When the (001) face of Pd3AsS5 (#19) is calculated with RPBE (remark: relaxed again to a c axis 27% longer than its try's), the Ead of H using RPBE is -0.25 eV.
We ran RPBE on Mo3NiSi4 (R3) (slab: large) and found that its Ead of H using RPBE is -0.35 eV, its Ead of N using RPBE is -0.38 eV and its ΔE_H* − ΔE_N* (RPBE) is 0.03 eV.
When the (11-20) surface of Fe2Co3Al (P-3m1) is calculated with RPBE, the Ead of H using RPBE is -0.61 eV, the Ead of N using RPBE is -0.60 eV and the ΔE_H* − ΔE_N* (RPBE) is -0.01 eV.
When the (201) surface of ScTi3N4 (Cmmm) is calculated with RPBE, the Ead of H using RPBE is 0.37 eV.
We ran RPBE on the (11-20) face of Ba3H (#182) and found that its Ead of H using RPBE is -0.60 eV, its RPBE-calculated adsorption energy E_ads for NH2 is -0.78 eV and its RPBE adsorption energy of H relative to that of NH2 is 0.18 eV.
We ran RPBE on the (001) surface of SrCaNi (P21/m) and found that its Ead of H using RPBE is -0.46 eV, its RPBE-calculated adsorption energy E_ads for CO is -0.65 eV and its RPBE adsorption energy of H relative to that of CO is 0.19 eV.
We ran RPBE on the (021) face of SnZrGe (#63) and found that its Ead of H using RPBE is 0.22 eV.
We ran RPBE on the (31-1) face of monoclinic CoGe (#12) (slab: large) and found that its Ead of H using RPBE is -0.21 eV, its Ead of S using RPBE is -0.95 eV and its ΔE_H* − ΔE_S* (RPBE) is 0.75 eV.
We ran RPBE on the (001) face of AuTa3 (#129) (slab: large) and found that its Ead of H using RPBE is 0.15 eV.
When the (110) face of CuRh12NiMg8As12 (#221) is calculated with RPBE, the Ead of H using RPBE is -0.69 eV, the RPBE-calculated adsorption energy E_ads for CH3 is 0.38 eV and the RPBE adsorption energy of H relative to that of CH3 is -1.07 eV.
We ran RPBE on the (100) face of Co2Sb3As (#4) and found that its Ead of H using RPBE is -0.01 eV.
We ran RPBE on the (011) face of Zn2Ni20MoB6 (#44) and found that its Ead of H using RPBE is -0.52 eV, its RPBE-calculated adsorption energy E_ads for OH is -0.35 eV and its RPBE adsorption energy of H relative to that of OH is -0.17 eV.
When the (0001) face of Mg2CaN2 (#164) is calculated with RPBE, the Ead of H using RPBE is 0.09 eV.
When the (121) face of Pt4Rh (#87) (slab: large) is calculated with RPBE, the Ead of H using RPBE is -0.37 eV, the Ead of O using RPBE is 1.17 eV and the ΔE_H* − ΔE_O* (RPBE) is -1.54 eV.
We ran RPBE on the (100) face of SnMgK2O4 (#82) (remark: relaxed again to a volume 9% larger than its try's) and found that its Ead of H using RPBE is 0.23 eV.
When the (110) face of HgCu3Se4 (#215) is calculated with RPBE, the Ead of H using RPBE is -0.23 eV, the RPBE-calculated adsorption energy E_ads for CO is -0.29 eV and the RPBE adsorption energy of H relative to that of CO is 0.06 eV.
We ran RPBE on the (001) surface of Ge11Sb (P-4m2) (remark: relaxed again to a volume 10% larger than its try's) and found that its Ead of H using RPBE is -0.15 eV, its RPBE-calculated adsorption energy E_ads for OH is -0.23 eV and its RPBE adsorption energy of H relative to that of OH is 0.08 eV.
When the (001) face of BiNi2V (#129) (slab: large) is calculated with RPBE, the Ead of H using RPBE is -0.02 eV, the RPBE-calculated adsorption energy E_ads for OH is 1.02 eV and the RPBE adsorption energy of H relative to that of OH is -1.04 eV.
When the (10-14) face of HfScN2 (#166) (slab: large) is calculated with RPBE, the Ead of H using RPBE is -0.03 eV.
When the (001) surface of MgHg2ZnTe4 (I-42m) is calculated with RPBE (remark: relaxed again to a volume 9% larger than its try's), the Ead of H using RPBE is 1.14 eV, the RPBE-calculated adsorption energy E_ads for OH is 1.17 eV and the RPBE adsorption energy of H relative to that of OH is -0.04 eV.
We ran RPBE on the (011) face of Pd2GeSi (#11) (slab: large) and found that its Ead of H using RPBE is -0.46 eV, its RPBE-calculated adsorption energy E_ads for CO is -0.41 eV and its RPBE adsorption energy of H relative to that of CO is -0.05 eV.
We ran RPBE on the (112) face of IrNi (#141) and found that its Ead of H using RPBE is -0.45 eV.
When the (110) face of Ni2Pr2Li (#127) is calculated with RPBE, the Ead of H using RPBE is -0.49 eV, the RPBE-calculated adsorption energy E_ads for NH is -0.75 eV and the RPBE adsorption energy of H relative to that of NH is 0.26 eV.
We ran RPBE on the (0001) face of Au3Ta8C4 (#164) (slab: large) and found that its Ead of H using RPBE is 0.21 eV.